According to PBEsol at r2SCAN's lattice, a H–vacancy defect pair (Hᵢ–V_Ge) in alpha-quartz GeO₂ (charge -3, C1 symmetry, local vibrational mode: the 2nd highest of 3, a bend or wag of H across its bond to O) has a harmonic wavenumber for a supercell of 72 lattice sites with single-k-point sampling of 1279 cm^-1. According to transition-state theory on HSE06-D3(BJ)//r2SCAN+rVV10, the ligand transfer F* + AlCl(CH3)2 → CH3* + AlFCl(CH3), which hands CH3 to a top Al atom (originally bonded to 2 O and 2 F; already with 2 CH3 in place of as many F) on F-terminated α-Al₂O₃(0001) (10.2 F/nm²) (1.37 nm² cell) (remark: r2SCAN+rVV10 missed its lab check on barriers; a lower path may exist; the barrier may be largely the molecule's release from another site; the products lie above the transition state; the starting surface has a lower form) has a common logarithm of the elementary-step rate constant in s⁻¹ at 150 °C, referenced to the adsorbed state of -21.8, a common logarithm of the elementary-step rate constant in s⁻¹ at 250 °C, referenced to the adsorbed state of -15.4 and a common logarithm of the elementary-step rate constant in s⁻¹ at 350 °C, referenced to the adsorbed state of -11.1. At the ωB97X-D3(BJ) level, gaseous Si(OMe)3(Me-amd)⁻ (doublet, anion of: (N,N'-dimethylacetamidinato)trimethoxysilane) (remark: the ion is at best metastable) shows a highest sum of Hirshfeld atomic spin populations over one methoxido ligand of 0.02 and a Hirshfeld spin population on the N,N'-dimethylacetamidinato ligand of 0.92. According to HSE, substitutional Ti on the Sn site (TiSn) in inverse spinel Zn₂SnO₄ (P4₁22, #91) (remark: this charge state isn't settled) has a nearest-neighbour Ti–O distance, charge state +2 of 1.87 Å, a Ti off-site displacement, q = +2 of 0.29 Å, a nearest-neighbour Ti–O distance, charge state 0 of 1.86 Å and a Ti off-site displacement, q = 0 of 0.10 Å. At the r²SCAN level, amorphous CaMgSi₂O₆ with one added In atom (charge +3, mean over cells' lowest sites) (remark: a learned potential made the glass) shows an atoms-in-molecules (AIM) charge on In of 2.01 e and a total spin magnetic moment of 0.0 Bohr magnetons. At the r2SCAN+rVV10 level, a single Au atom adsorbed on Ni(100) (remark: this method missed its lab check on barriers) shows an adatom migration barrier for hopping in the most favorable direction of 0.620 eV. According to HSE, an Y–La defect pair (YHf–LaZr) in HfZrO₄ (Pc, #7) (an ordered alloy, in its lowest form at each charge) (remark: the pair may not be bound; not checked against measurements) has a relaxation volume for q = -2, E_F at the VBM of 21.7 Å³, a relaxation volume in charge state -2 with the Fermi level at the conduction band minimum of 18.2 Å³, a sensitivity of the defect formation energy to biaxial tensile strain in the (001) plane, charge state -2, electron chemical potential at the VBM of -382 meV/% and a strain coefficient of the formation energy for uniaxial stress along [100], tension positive, charge state q = -2, E_F = VBM of -62 meV/%. At the HSE06 on r2SCAN geometries level, BN in the cubic F-43m structure with 3.12% of the N atoms replaced by Si (2.7×10²¹ cm⁻³) (periodic array of neutral dopants, at the undoped r2SCAN lattice, site symmetry 3m, no spin-orbit coupling) (remark: not checked against measurements; another form is close in energy, and other methods may prefer it) shows a theoretical majority-channel Si p gap-level centroid, E − E_VBM of 1.84 eV, a theoretical E − E_V at the bottom of the majority-spin Si p gap level of 1.72 eV, a theoretical majority-spin Si p gap-level top, E − E_VBM of 1.96 eV, an occupied fraction of the majority-spin Si p-derived defect level in the energy gap of 100 % and a Si projection of the majority-spin Si p-like in-gap band of 27 %. At the TASK on r2SCAN geometries level, I-substituted InGaZnO₄ (R3m, 2.78% of the O sublattice, 1.4×10²¹ cm⁻³) (crystal with Ga and Zn in separate layers, periodic array of neutral dopants, site beside 1 Ga and 3 Zn, at the undoped r2SCAN lattice, no spin-orbit coupling) (remark: the same calculation in HSE06 missed its lab check) shows an absorption-edge blueshift of the pristine host in the rigid-band approximation (RBA) at equivalent electron doping of 1.265 eV, an optical effective mass of the undoped host in the rigid-band approximation at the same electron concentration of 0.476 mₑ and an unscreened free-carrier plasma energy from rigid filling of the undoped host's conduction bands to the same electron concentration of 1.99 eV. According to r2SCAN ΔSCF, an O atom (neighbours In at 2.15 Å (which has 5 O), In at 2.16 Å (6 O), In at 2.16 Å (6 O), In at 2.33 Å (6 O); 2.38 Å from the defect) at interstitial H (charge -1; as H on metal; nearest metals In at 1.7 Å, In at 2.2 Å, In at 2.6 Å, In at 2.8 Å and In at 2.9 Å) in amorphous In2O3 (remark: not checked against measurements; a learned potential made the glass; usually not the lowest form at this charge; without the cell's charged background, about 0.2 eV higher per unit of positive charge) has an O 1s core-level binding energy shift relative to the O average in the defect-free film of -0.31 eV. At the HSE level, a B antisite on the N site (BN) in c-BN (charge -1, spin 1/2, about C3v symmetry, nucleus: N with 4 B at 1.56 Å, 5.18 Å from the atom with the most spin, mean of 3 alike) shows a ¹⁴N Fermi contact hyperfine constant of 1.09 MHz, a ¹⁴N dipolar HFCC A_dip (A∥ = A_iso + 2A_dip) of 0.28 MHz, an e²Qq/h (¹⁴N) of -0.04 MHz, a Voronoi spin population of the atom of 0.004 electrons and a l = 1 component of the spin population in the atom's PAW sphere of 0.003 electrons. According to r²SCAN, Ga on Zr's site next to Ge on Zr's site in monoclinic ZrO2 (P21/c) (charge -3) (remark: such values missed their lab check) has an initial-state O 1s BE shift vs. pristine bulk (one atom, 4.4 Å from defect center) of -0.87 eV. According to r2SCAN on HSE06 geometries, Mg on Ti's site next to interstitial H in anatase TiO2 (I41/amd) (charge 0, spin 1/2, about Cs symmetry, nucleus: Ti with 6 O at 1.84 to 2.06 Å, 2.06 Å from the atom with the most spin, the lower in isotropic coupling's size of 2 such) (remark: this charge is never the stable one) has a ⁴⁷Ti quadrupolar coupling constant of 16.1 MHz and a Voronoi spin population of the atom of -0.025 electrons. According to PBEsol on HSE06 geometries, substitutional vanadium on the Zn site in B4 ZnO (charge +1, spin 1, about C3v symmetry, nucleus: O with 4 Zn at 1.97 to 2.01 Å, 3.15 Å from the atom with the most spin) has an isotropic hyperfine interaction with the oxygen-17 nucleus of -1.92 MHz, an anisotropic ¹⁷O hyperfine coupling constant b (A∥ = a + 2b) of -0.26 MHz, a quadrupolar coupling constant χ of oxygen-17 of 0.17 MHz and a Voronoi spin population of the atom of 0.002 electrons. According to r2SCAN+rVV10, a surface N atom (bonded to 2 Si, and to W of the adsorbate; 0.2 Å below the adsorbate-free surface's top heavy atom; one of 3 alike) beside intact adsorbed W(NtBu)2(NMe2)2 on bare (0001) face of beta-Si₃N₄ (coverage 0.67 per nm²) (remark: the surface is metastable, as it has a lower form; partly dissociated, with a bond stretched by over 18%) has a minimum bond distance r_min(N–Si) of 1.67 Å, a max. N-Si bond distance of 1.73 Å and a N–W bond length to the adsorbate of 2.39 Å. At the r²SCAN level, missing O atom with S added, near the boundary of amorphous HfO₂ on amorphous SiO₂ (1.2 Å into the amorphous HfO2 from interface 1) (remark: one site in one model; a nearby site is lower; a lower state of another sort isn't counted; a lower structure may be missing; includes a wider rearrangement of the stack; not checked against measurements) shows an energy released on binding a free S atom, with the defect in charge state +2 both before and after of 2.48 eV and an E_b(S) at E_F = midgap of a-HfO₂ (vs. free S atom, E_b > 0 means bound) of 4.60 eV. According to r2SCAN-D4//ωB97X-D3(BJ), the gas-phase dissociative electron attachment e⁻ + Hf(allyl)(NMe2)3 → Hf(NMe2)3⁻ + allyl (remark: not checked against measurements) has a thermochemical threshold at 0 K of 2.67 eV. At the HSE level, a Si atom (bonded to 1 P at 2.31 Å and 3 Si at 2.35 to 2.37 Å; bonded to the added P; 1.8 Å into the Si from the Si/SiO2 interface at the channel's lower face) at a Si dangling bond (backed by two Si and one O) with P in place of the Si (charge 0; 0.4 Å into the Si from the Si/SiO2 interface at the channel's lower face) in a stack of HfO2/SiO2 on Si(001) (remark: one small model of the interface) shows a q_IAO(Si) in the ground state of -0.02 e. According to r2SCAN+rVV10, the reaction Zn* + 2 F* + Sn(acac)2(g) → Zn vacancy + ZnF(acac)(g) + SnF(acac)(g) at a top Zn atom (originally bonded to 5 F) on ZnF₂(101) (1.32 nm² cell) (remark: this method missed its lab check on which materials etch) has an overall reaction energy per atom removed of 2.95 eV. According to r2SCAN-D4//ωB97X-D3(BJ), gaseous Fe(C2Me2)(CO)4 (name: (2-butyne)tetracarbonyliron) (remark: not checked against measurements) has a VDE of the anionic complex of weakly interacting fragments of 3.16 eV. At the HISS level, a W–Si defect pair (WHf–SiHf) in monoclinic HfO₂ (net spin 1 μB at charge +1 and 2 μB at charge 0, in a metastable form at charge +1) (remark: the host also self-traps holes; such barriers missed their lab check, and real ones can be far lower) shows a Marcus barrier for hole capture in charge state 0 of 1.94 eV. According to GGA-PBEsol, the band of the symmetric Ir-C stretch of C bonded to three Ir and O (mixed with the skeletal bend at Ir bonded to C and 9 Ir; skeletal bend at Ir bonded to C, Co and 9 Ir; one mode per cell) at the reacting site after the step CoCp(CO)2 → Co(C5H5)(CO)* + CO* on bare iridium (111) substrate (1.0 nm² cell) (remark: not checked against measurements; the product may have lower forms) has an infrared band strength per cell for out-of-plane polarisation of 0.1 km/mol. According to RPBE//r2SCAN+rVV10, the etch step *OH + *OH → *O + H2O(g) (H2O forming from OH and a neighbouring OH; once the site has reacted with 2 HF) on (110)-oriented RuO₂ with a clean surface (1.18 nm² cell) (remark: not checked against measurements; a better way to the gas may need less; its electronic state is in doubt; other bonds change too; r2SCAN+rVV10's magnetism here may be an artefact) has a product desorption energy of 1.31 eV. According to RPBE on r2SCAN geometries, In impurity in RuSi (Pm3̄m, #221) (rich limits set by the pure elements or spontaneous vacancies, ignoring other compounds) (remark: the same calculation in r2SCAN missed its lab check; may not be converged with the cell's size; this route is in doubt) has an activation energy for Ru-vacancy-mediated diffusion at equilibrium under Ru-rich conditions, referenced to the most stable site of 6.67 eV and a Si-rich equilibrium activation enthalpy of diffusion via V_Ru, with its most stable site as the zero of energy of 5.26 eV. According to GGA-PBEsol, Cl in place of Cu at a Σ5 symmetric tilt grain boundary in FCC Cu (boundary plane (210), tilt axis [001]) (one Cl atom per 0.14 nm² of boundary, pulled along its normal at 0 K with the lateral lattice held, 30-site bicrystal 3.6 Å across at its narrowest with boundaries 12 Å apart, strain counted from the clean bicrystal's length, tension positive) has an axial stress at an applied strain of 18% of 3.2 GPa, an axial stress at an applied strain of 21% of 4.6 GPa, an axial stress at an applied strain of 24% of 7.8 GPa, an axial stress at an applied strain of 27% of 10.6 GPa, an axial stress at an applied strain of 30% of 12.8 GPa and an axial stress at an applied strain of 33% of 14.6 GPa. According to r²SCAN, interstitial O near the interface of SiO₂ on Si₀.₇₅Ge₀.₂₅(001) strained to Si (1.7 Å into the Si0.75Ge0.25 from interface 1, bonded to 3 Si at charge +2, bonded to 2 Si at charge 0) (remark: one site in one model; one charge is only metastable; its rebonding leaves an atom further out short of a bond; the same calculation in HSE06 missed its lab check) has a thermodynamic charge transition level ε(+2/+1) referenced to the Si₀.₇₅Ge₀.₂₅ valence band maximum of -0.16 eV and a thermodynamic charge transition level ε(+1/0) referenced to the Si₀.₇₅Ge₀.₂₅ valence band maximum of -1.51 eV. According to r2SCAN+rVV10, bare 2×2-reconstructed Si(111) containing adatoms and rest atoms, following iodine adsorption to 2.6 × 10¹⁴ cm⁻² (1.53 nm² cell) (remark: a rebuilt layer, which a real surface needn't reach; this method missed its lab check on level shifts) has an E_HOMO of the slab's top half (vs. vacuum level) of -4.94 eV and a vacuum-referenced CBM projected on the upper half of the slab of -4.35 eV. At the r²SCAN level, Bi dopant on the Ge lattice site at the Shockley partial with 90° between its line and Burgers vector in Ge (Fd3̄m, #227) (Burgers vector 1/6⟨112⟩, line along ⟨110⟩, glide plane (111), core structure: glide set, with the double-period reconstruction, one defect per 16.1 Å of line) (remark: this method missed its lab check in Si) shows an E_b to the dislocation (E_b > 0 attractive), E_F − E_VBM = 0.02 eV of 0.39 eV and an E_b to the dislocation (E_b > 0 attractive), E_F − E_VBM = 0.24 eV of 0.39 eV. At the RPBE//rev-vdW-DF2 level, I elimination from adsorbed SiF₂I to adsorbed SiF₂ on Si-terminated ZrSi₂(021) (lattice axes c < a < b) shows an activation energy (E_a) relative to the adsorbed reactant state of 0.38 eV. According to ωB97M-V/SMD//B3LYP-D4, the GaCl₂(H₂O)-PH₂ GaP cluster at the second transition state of aqueous H₂O₂ oxidation of its Ga-P bond (3 further explicit waters, etchant at 1 mol/L, multistep oxidation; at this point: Ga-O forms and 3 H transfers) has a WBI of the Ga–P bond to the leaving group of 0.60, a charge of the central Ga in Knizia's intrinsic atomic orbital scheme of 0.87 e, an IAO-derived partial atomic charge on the P being displaced of 0.30 e and a Wiberg bond order of the Ga–O bond being formed of 0.39. According to harmonic transition-state theory on optB88-vdW//rev-vdW-DF2, the surface reaction SiHCl₃* → SiHCl₂* + Cl* on the silicon-terminated (111) face of C54-phase TiSi₂ at an initial N(CH₃)₂ coverage of 3.7 per nm² (1.36 nm² cell) (remark: the same calculation in rev-vdW-DF2 missed its lab check on clean surfaces' barriers; the barrier may be too high, as the path starts above the reactants' lowest state; the surface itself rearranges; only an estimate, as no saddle converged) has a log10(k_1/s⁻¹), forward step, T = 200 °C of -0.7, a log10(k_1/s⁻¹), forward step, T = 300 °C of 1.4, a log10(k_1/s⁻¹), forward step, T = 400 °C of 2.8 and a log10 of the reactive sticking coefficient at 300 °C, neglecting site blocking by the layer of -10.3. At the r2SCAN+rVV10 with HSE06 band edges + a polaron self-interaction correction level, substitutional Au on the Mg site (AuMg) in Mg₃CdTe₄ (P4̄3m, #215) (an ordered alloy) (remark: spin-orbit coupling matters here, and is left out; less sure for a partly filled d or f shell; may be too deep; the host's gap may be too narrow; this method missed its lab check) shows an acceptor level (0/1-) above E_v of 1.13 eV and an acceptor level (0/1-) below E_c of 1.62 eV.